DFT results

At the r2SCAN+SOC level, HfNbTa2C4 in P-1 shows an electronic DOS in a window of about ±0.4 eV centered on the Fermi energy of 0.295 states/eV per atom.
At the GAM level, ScTi2PtN in I4/mcm (remark: doubtful: it includes the strain energy of another functional's geometry) shows a formation energy per atom of -0.8 eV atom⁻¹.